- *MoO2Br2 + *H → *MoO2Br + *HBr on tetragonal MoSi2(112), Si-terminated, with 7.3 H/nm² preadsorbed, slab cell with a surface area of 1.24 nm²: RPBE//rev-vdW-DF2 (remark: the surface itself rearranges; the layer rearranges into a higher form than its reference, and a lower one may exist; the clean surface's value is doubtful) coverage-induced shift of the transition-state energy from its clean-surface value, both relative to the gas phase 0.79 eV
- reaction CH3CH2OH* → CH3CHOH* + H* on Ru(0001) precovered with 1.3 hfac per nm², 1.59 nm² cell, hfac: hexafluoroacetylacetonate: harmonic transition-state theory on optB88-vdW//rev-vdW-DF2 (remark: the same calculation in rev-vdW-DF2 missed its lab check on clean surfaces' barriers) log10 of the rate constant of the forward reaction in s⁻¹ at 200 °C 3.2, log10 of the rate constant of the forward reaction in s⁻¹ at 300 °C 4.8, log10 of the rate constant of the forward reaction in s⁻¹ at 400 °C 6.0, log10 of the reverse rate coefficient in s⁻¹ per surface site at 300 °C, for unit coverages of the reacting species 6.0
- interstitial H in amorphous In-Mg-Zn oxide (In:Mg:Zn = 3:1:2), 12 sampled sites that can trap electrons, Fermi level at the conduction band minimum: DD-PBE0 (remark: a learned potential made the glass; not checked against measurements) proportion of sites with a stable charge of +1 92 %, proportion of sites with a stable charge of -1 8 %
- monoclinic HfO2 (P21/c), Sr on Hf's site next to Ti on Hf's site, charge -1, spin 1/2, about C1 symmetry, nucleus: Sr with 7 O at 2.27 to 2.55 Å, part of the defect, 4.45 Å from the atom with the most spin: r²SCAN on HSE06 geometries (remark: this charge is never the stable one; the sign means little, as η is near 1) electric quadrupole coupling constant of strontium-87 87.3 MHz
- α-quartz SiO2(0001), fully dehydroxylated, Si–O–Si bridged, etch step (*O)2SiF2 + HF(g) + NH3(g) → (*O)SiF3 + *OH + NH3(g) (HF breaking the Si-O back bond, with NH3 as the proton's relay; once the site has reacted with 2 HF), A_cell = 1.44 nm²: rev-vdW-DF2//r²SCAN+rVV10 (remark: not checked against measurements; a better way to the gas may need less) E_des of the gaseous product 0.80 eV
- one cadmium atom on free-standing monolayer 1H-WS2 with oxygen in place of one sulfur of the upper face: RPBE on r²SCAN+rVV10 geometries (remark: not checked against measurements) energy barrier for penetration through the sheet from above, measured from the landing site 9.25 eV, penetration barrier from below, relative to the landing site 9.33 eV
- reaction 2 Ni(dmap)2(g) + 4 SiHCl3(g) → Ni2Si(s) + 4 CH3N(CH3)CH2C(CH3)O(g) + 3 SiCl4(g) + 4 H2(g), dmap: 1-dimethylamino-2-propoxide: ωB97M(2) with measured sublimation enthalpies and rev-vdW-DF2's formation energy of the solid (remark: the same calculation in ωB97M-V missed its lab check) ΔH_rxn(298 K) 1.61 eV
- cubic Y2O3, O_i–Al_Y complex, charge +1, spin 1/2, on the Y site with 6 O at a mean 2.28 Å, about C1 symmetry, nucleus: Y with 7 O at 2.23 to 2.51 Å, 2.25 Å from the atom with the most spin: DD-PBE0 on HSE06 geometries (remark: this charge is never the stable one; the isotropic part lacks core polarization) ⁸⁹Y isotropic hyperfine coupling constant 6.10 MHz, anisotropic ⁸⁹Y hyperfine parameter b (A∥ = a + 2b) 0.27 MHz
- beta-Ga2O3 (#12), H_i–Zr_Ga complex, charge 0, at a 6-fold site of Ga, Cs symmetry, atom: the defect's H, with 2 Ga, 1 Zr and 4 O as neighbours: DFT (r2SCAN) Einstein wavenumber ν̃_E in the stiffest direction with the remaining atoms held fixed 1484 cm-1, second-highest vibrational wavenumber from the single-atom partial Hessian (all other atoms frozen) 1268 cm-1, lowest principal Einstein frequency of the atom with the rest of the lattice held fixed 1137 cm-1
- gaseous Ti(C8H14NO2)2(NEt2)2 (C8H14NO2 has SMILES COCCN=C(C)C=C(C)[O-]), from the crystal with space group P21/c, 4 formula units per primitive cell, hypothetical packing copied from the Zr analogue: r²SCAN on an unrelaxed geometry taken from a crystal energy gap E(S = 1) − E(S = 0) 153 kJ/mol
- initially clean Mo(100) surface with S at a coverage of 15.2 × 10¹⁴ cm⁻², recoil ejection of S from the surface, 0.79 nm² slab at 0 K, outermost S launched along the outward normal, 3 bonds to substrate Mo: DFT (r2SCAN) (remark: this method missed its lab check on differences between elements' cohesive energies) energy to remove a neutral S atom to infinity without relaxation 5.96 eV
- Cr at the Ru(0001)/TiN(111) coincidence interface with Ti-terminated TiN, Γ = 1/1.01 atoms/nm², 16:13 interface supercell, twisted by 13.9°, TiN lattice strained 0.3% and 0.3%: DFT (PBEsol) (remark: the same calculation in r2SCAN missed its lab check; an idealized interface, with no sites tried inside the TiN; the conductor would break within itself first) Rice-Wang change in work of separation per solute atom, solute on the Ru fracture surface (negative if embrittling) -0.36 eV
- rutile GeO2 (#136), V_O–Al_Ge complex, charge 0, spin 1/2, about C2v symmetry, nucleus: Ge with 6 O at 1.87 to 1.91 Å, 3.42 Å from the atom with the most spin, mean of 4 alike: hybrid DFT (HSE06) (remark: this charge is never the stable one; the isotropic part lacks core polarization) ⁷³Ge A-tensor principal component with the smallest absolute value -12.0 MHz, principal HFCC A(⁷³Ge), intermediate in magnitude -12.0 MHz, ⁷³Ge A-tensor eigenvalue of largest magnitude -12.9 MHz
- amorphous In-Ga-Zn oxide (In:Ga:Zn = 5:1:6), O atom (bonded to 4 In; 3.17 Å from the defect) at an O vacancy (charge 0; the missing O was bonded to 2 In and 2 Zn; nearest metals In at 1.7 Å, Zn at 1.7 Å, In at 2.4 Å, Zn at 2.7 Å and Zn at 3.1 Å): LAK on r²SCAN geometries (remark: such values missed their lab check; a learned potential made the glass) oxygen-17 quadrupolar coupling C_Q -3.09 MHz
- non-crystalline In-Zn oxide of metal composition In:Zn = 1:5, Zn atom (bonded to 4 O; 3.86 Å from the defect) at interstitial H (charge -1; as a hydroxyl; nearest metals Zn at 2.4 Å, Zn at 2.4 Å, Zn at 2.5 Å, Zn at 2.6 Å and Zn at 2.6 Å): LAK on r²SCAN geometries (remark: such values missed their lab check; a learned potential made the glass; it may ionize in a larger cell; metals trap two of the electrons, and in HSE06 such forms are almost never as stable as charge +1; includes a lasting rearrangement of the glass) electric quadrupole interaction constant C_Q(⁶⁷Zn) -16.5 MHz
- zinc-blende AlAs (F-43m), Ti on Al's site, charge +1, atom: As with 1 Ti at 2.47 Å and 3 Al at 2.49 to 2.50 Å, 2.5 Å from the defect: HSE06 ΔSCF on r²SCAN geometries (remark: such values missed their lab check; one k-point can split like atoms by about 0.3 eV) As 3d core-level binding energy shift from the defect-free crystal 0.39 eV
- scission of the Sn-O linkage in Sn(OH)3-OSn(OH)2CH3, a cluster model for a tin-oxo photoresist, by the OH⁻ anion in water, 3 extra explicit H2O, [etchant] = 1 M, hydrolysis pathway: r²SCAN-D4/SMD//B3LYP-D4 (remark: this method missed its lab check; the metal has fewer neighbors than in many solids, so may react far more easily than its film; the metal may hold too few waters; ωB97M-V's barriers on metals are below measured ones; forms with a further bridge, which can be much lower, were left out) Δ‡G at 25 °C (greatest increase from the reactants or any preceding local minimum) 35.0 kJ/mol, log10 of the Eyring rate constant per bond (s⁻¹) at 25 °C and 1 M etchant 6.7
- Al0.67Sc0.33N (wurtzite), Zn content 2.08% and Si content 2.08% of cation sites, σ = 0, Al30Sc16SiZnN48 SQS (one configuration), lowest path found for P reversal of 48 f.u., no constraint on the path: HSE06 on r²SCAN+rVV10 geometries (remark: not checked against measurements) transition-state energy for polarization switching, relative to the initial polar state 59.9 meV per formula unit
- polar Pca2₁ phase of ZrO2 doped with N on 3.12% of anion sites and compensated by vacancies on 1.56% of O sites, (111)-oriented film under +2% in-plane biaxial strain, Zr32O61N2 cell, homogeneous switching through the tetragonal structure: r²SCAN+rVV10 (remark: this method missed its lab check; probably an upper bound; the tetragonal structure is distorted; real films switch at far lower fields) homogeneous-switching coercive field from the path's steepest slope, forward 6.7 MV/cm, backward intrinsic coercive field (maximum-slope estimate from the switching path) 4.4 MV/cm
- amorphous In-Ga-Zn-O (In:Ga:Zn = 4:1:1), In atom (bonded to 5 O; 3.97 Å from the defect) at an O vacancy (charge 0; the missing O was bonded to 3 In and 2 Zn; nearest metals In at 1.5 Å, In at 2.3 Å, In at 2.4 Å, Zn at 2.4 Å and Zn at 2.5 Å): DFT (r2SCAN) (remark: such values missed their lab check, which had only other elements; a learned potential made the glass) ¹¹⁵In C_Q -159 MHz, asymmetry ηQ of the quadrupole coupling tensor 0.79
- a bilayer of SnSSe (Se-Sn-S from the bottom) on ZrS2 in AbC BaC stacking, sites lettered from the bottom, anions in capitals, strained to a common lattice: rev-vdW-DF2 (remark: not checked against measurements) ΔV (top vacuum − bottom vacuum) -306.7 mV, rigid-layer shear (C) mode frequency 12.8 cm-1, interlayer breathing mode of rigid layers 34.0 cm-1
- θ-Al2O3 (#12), N_O–N_O complex, charge +1, spin 1/2, on the O site with 3 Al at a mean 1.79 Å and the O site with 3 Al at a mean 1.79 Å, about C2h symmetry, nucleus: Al with 4 O at 1.75 to 1.80 Å, 4.56 Å from the atom with the most spin, mean of 4 alike: DD-PBE0 on HSE06 geometries (remark: this charge is never the stable one) ²⁷Al nuclear quadrupole coupling constant (NQCC) 6.07 MHz, spin density integrated over the atom's Voronoi cell 0.001 electrons
- GaAlSb2 (P-4m2), Ir on Ga's site, an ordered alloy: DD-RSH-CAM (remark: spin-orbit coupling matters here, and is left out; less sure for a partly filled d or f shell; a lower state may be missing) (+/0) defect level above the top of the valence band 0.31 eV, donor ionization energy (+/0) 0.85 eV, acceptor ionization energy (0/-) 0.71 eV, (0/-) defect level below the bottom of the conduction band 0.45 eV
- Ti5Si3 (P63/mcm), V on Si's site, rich limits set by the pure elements or spontaneous vacancies, ignoring other compounds: RPBE on r²SCAN geometries (remark: not checked against measurements) dissolution energy of V from bulk V (Ti-rich) 0.85 eV, dissolution energy of V from bulk V (Si-rich) 2.85 eV